First-principles data

According to HSE06, the (010) facet of BaMo2F8 (space group Immm) (12.5-Å-thick slab) (remark: not the ground state) has a γ_surf of 0.06 J/m².